With r2SCAN+rVV10, we obtain for a-Ge0.43Te0.33Se0.24 (remark: a learned potential made the glass) a harmonic c_V at 100 K of 0.203 J/(g K), a harmonic c_V at 150 K of 0.234 J/(g K), a harmonic c_V at 200 K of 0.248 J/(g K), a harmonic c_V at 250 K of 0.256 J/(g K), a harmonic c_V at 300 K of 0.260 J/(g K) and a harmonic c_V at 400 K of 0.264 J/(g K).
With r2SCAN+rVV10, we obtain for a-Se0.45Ge0.3As0.25 (remark: a learned potential made the glass) a harmonic c_V at 500 K of 0.321 J/(g K) and a harmonic c_V at 600 K of 0.323 J/(g K).
Calculations on a-In2O3-Ga2O3-ZnO (molar ratio 31.2:31.2:37.5) with r2SCAN+rVV10 (remark: a learned potential made the glass) yield a harmonic c_V at 500 K of 0.496 J/(g K) and a harmonic c_V at 600 K of 0.511 J/(g K).
Calculations on a-Hf0.62Nb0.38O2.19 with r2SCAN+rVV10 (remark: a learned potential made the glass) yield a harmonic c_V at 100 K of 0.136 J/(g K), a harmonic c_V at 150 K of 0.204 J/(g K), a harmonic c_V at 200 K of 0.258 J/(g K), a harmonic c_V at 250 K of 0.299 J/(g K), a harmonic c_V at 300 K of 0.329 J/(g K) and a harmonic c_V at 400 K of 0.368 J/(g K).
Calculations on amorphous hafnium zirconium oxynitride (Hf0.59Zr0.41O1.286N0.476) with r2SCAN+rVV10 (remark: a learned potential made the glass) yield a harmonic c_V at 100 K of 0.127 J/(g K), a harmonic c_V at 150 K of 0.191 J/(g K), a harmonic c_V at 200 K of 0.242 J/(g K), a harmonic c_V at 250 K of 0.279 J/(g K), a harmonic c_V at 300 K of 0.307 J/(g K) and a harmonic c_V at 400 K of 0.342 J/(g K).
With r²SCAN, we obtain for a-Ti0.53Zr0.47 (remark: a learned potential made the glass; some cells are partly ordered) a harmonic c_V at 500 K of 0.358 J/(g K) and a harmonic c_V at 600 K of 0.361 J/(g K).
Calculations on amorphous Sn43Ga37Al13Zn7 oxide with r2SCAN+rVV10 (remark: a learned potential made the glass) yield a harmonic c_V at 100 K of 0.177 J/(g K), a harmonic c_V at 150 K of 0.269 J/(g K), a harmonic c_V at 200 K of 0.342 J/(g K), a harmonic c_V at 250 K of 0.399 J/(g K), a harmonic c_V at 300 K of 0.441 J/(g K) and a harmonic c_V at 400 K of 0.496 J/(g K).
Calculations on a-Si0.79Mg0.13Al0.08Ox with r2SCAN+rVV10 (remark: a learned potential made the glass) yield a harmonic c_V at 500 K of 0.985 J/(g K) and a harmonic c_V at 600 K of 1.05 J/(g K).
Calculations on a-Se0.75Ge0.17As0.08 with r2SCAN+rVV10 (remark: a learned potential made the glass) yield a harmonic c_V at 100 K of 0.220 J/(g K), a harmonic c_V at 150 K of 0.263 J/(g K), a harmonic c_V at 200 K of 0.285 J/(g K), a harmonic c_V at 250 K of 0.297 J/(g K), a harmonic c_V at 300 K of 0.304 J/(g K) and a harmonic c_V at 400 K of 0.311 J/(g K).
Calculations on amorphous Si0.554C0.446:H (35 at.% H, density 2.078 g/cm³) with r2SCAN+rVV10 (remark: a learned potential made the glass) yield a harmonic c_V at 100 K of 0.209 J/(g K), a harmonic c_V at 150 K of 0.389 J/(g K), a harmonic c_V at 200 K of 0.568 J/(g K), a harmonic c_V at 250 K of 0.733 J/(g K), a harmonic c_V at 300 K of 0.875 J/(g K) and a harmonic c_V at 400 K of 1.09 J/(g K).
Calculations on a-La0.58Si0.42O1.71 with r2SCAN+rVV10 (remark: a learned potential made the glass) yield a harmonic c_V at 100 K of 0.192 J/(g K), a harmonic c_V at 150 K of 0.272 J/(g K), a harmonic c_V at 200 K of 0.331 J/(g K), a harmonic c_V at 250 K of 0.376 J/(g K), a harmonic c_V at 300 K of 0.410 J/(g K) and a harmonic c_V at 400 K of 0.458 J/(g K).
Calculations on a-Se0.6Sb0.34Ge0.06 with r2SCAN+rVV10 (remark: a learned potential made the glass) yield a harmonic c_V at 500 K of 0.264 J/(g K) and a harmonic c_V at 600 K of 0.265 J/(g K).